AlCoO<sub>6</sub>Sm<sub>2</sub> in R-3, #148 by r2SCAN+U → bulk modulus 214 GPa